Simulation summary

KInZrS4 (P21/m) by r2SCAN meta-GGA -> density 3.29 g/cm^3, energy relative to competing phases -1 meV per atom, cohesive energy of the solid 4.40 eV atom⁻¹
YbCl2 (P42/mnm) by r2SCAN meta-GGA -> density 4.75 g/cm^3, energy relative to competing phases 6 meV per atom, cohesive energy of the solid 4.15 eV atom⁻¹; vs measured: YbCl2 (Pbca): density = 5.27 g/cm³
Ta3Co8Be3 (Fm-3m) by r2SCAN meta-GGA -> density 10.85 g/cm^3, energy relative to competing phases 69 meV per atom, cohesive energy of the solid 5.36 eV atom⁻¹, density of states at the Fermi energy 0.88 per eV per atom
Sr2CrMoO6 (C2/m) by r2SCAN+U -> density 5.77 g/cm^3